DFT results

Compound, Case, Theory, Remark, Harmonic wavenumber [cm-1], Harmonic wavenumber with D in place of H [cm-1]
(0001) surface of β-Si3N4 bearing 6.0 NH2 and 6.0 NH per square nanometer, "band of the rock of NH2 bonded to Si (one mode per cell) at the reacting site after the step N-HfCl3* + N2H4 → N-HfCl2(NHNH2)* + HCl (earlier: HfCl4 binds at N-H and loses Cl as HCl), 1.5 nm² cell", r²SCAN+rVV10, "such values missed their lab check in r2SCAN+rVV10; the product may have lower forms; less sure, as it couples to atoms that were held", 850, 699